| Crystal | Symmetry | Functional | Remark | Result |
|---|---|---|---|---|
| Pt12Mg3Sb | P4/mmm, No. 123 | r²SCAN | - | interband ε2 (3 eV) 17; interband ε2 (5 eV) 6.2 |
| MnMoYSi2 | I-4m2, No. 119 | r²SCAN | - | formation energy -0.58 eV/atom |
| AlMgKH6 | P312, No. 149 | r²SCAN | - | mean Bader basin volume (K) 22.8 Å³; mean Bader basin volume (Mg) 5.7 Å³; mean Bader basin volume (Al) 4.5 Å³; mean Bader basin volume (H) 13.9 Å³ |
| ZnInSn | P-1 | r²SCAN | - | mean Bader basin volume (Zn) 17.1 Å³; mean Bader basin volume (In) 24.8 Å³; mean Bader basin volume (Sn) 27.3 Å³ |
| KYSe2O6 | Pnma, No. 62 | r²SCAN + spin-orbit coupling | - | valence spin splitting 0.00 meV; valence spin splitting coefficient α 0.00 eV Å; conduction spin splitting 0.00 meV; conduction spin splitting coefficient α 0.00 eV Å |
| Cr3O8 | C2/m, No. 12 | r²SCAN+U+rVV10 | - | bulk modulus 37 GPa |
| Ba2AgZn3Sn4 | P-4m2 | r²SCAN | metallic, and in good metals electrons carry most of the heat | bulk over shear modulus 2.09; longitudinal sound speed 3.52 km/s; transverse sound speed 1.90 km/s; mean sound speed 2.13 km/s; Debye temperature 214 K; minimum lattice thermal conductivity 0.47 W/(m K) |
| SnHf2N MAX phase | - | r²SCAN | - | formation energy -1.09 eV/atom |